DFT results

Crystal, Case, Theory, Shortest Cl(ads)–Cl(surf) bond [Å], Shortest donor-H-to-acceptor distance in N-H···Cl hydrogen bonds from the surface [Å]
atomic Cl adsorbed on β-Si3N4(0001) with 6.0 Cl and 6.0 NH per nm², coverage 0.67 per nm², r²SCAN+rVV10, 2.61, 2.38